{"compound": "InGaAl4Sb6", "space_group": "Cm", "method": "GAM", "remark": "doubtful: the gap is so narrow that the bands may be inverted", "electron effective mass [m_e]": 0.03}
{"compound": "As2O3", "space_group": "C2", "system": "2D sheet, N = 4 layers", "method": "r²SCAN+D3(BJ)", "electron effective mass [m_e]": 1.26}
{"compound": "KGaH2", "space_group": "Cmcm", "method": "r²SCAN+D3(BJ)-ATM+SOC", "electron effective mass [m_e]": 0.14}
{"compound": "CuBSSe", "space_group": "Cc", "method": "r2SCAN meta-GGA", "electron effective mass [m_e]": 0.43}
{"compound": "SnGeSe3", "space_group": "P21/c", "system": "2D sheet, 1L", "method": "HISS", "electron effective mass [m_e]": 0.66}
{"compound": "CdZn2Se2Te", "space_group": "P3m1", "method": "rev-vdW-DF2", "electron effective mass [m_e]": 0.06}
{"compound": "Bi2Sb4SeTe8", "space_group": "C2/m", "method": "HSEsol", "electron effective mass [m_e]": 0.11}
{"compound": "Mg4HgPbSe4Te2", "space_group": "Cm", "method": "DFT (PBEsol)", "remark": "doubtful", "electron effective mass [m_e]": 0.21}
{"compound": "ordered Mg0.25Zn0.5Hg0.25Te", "space_group": "I-4", "method": "DFT (PBEsol)", "electron effective mass [m_e]": 0.08}
{"compound": "Au2AsPO8", "space_group": "P-4", "method": "r2SCAN meta-GGA", "remark": "doubtful", "electron effective mass [m_e]": 6.16}
{"compound": "PbGe2Br6", "space_group": "C2/m", "method": "rVV10", "electron effective mass [m_e]": 0.38}
{"compound": "InGaS2Se", "space_group": "Cm", "method": "DFT (PBEsol)", "remark": "doubtful: the gap is so narrow that the bands may be inverted", "electron effective mass [m_e]": 0.14}